Q: What does DFT (HSE06) give for MgMnGe$_2$O$_6$ [R3] (start: HSE06)?
A: The HSE06 band gap before the G0W0 quasiparticle correction is 3.81 eV.

Q: What does DFT (HSE06) give for Zn$_2$MnO$_3$ [Cc] (start: HSE06)?
A: The HSE06 band gap before the G0W0 quasiparticle correction is 1.98 eV.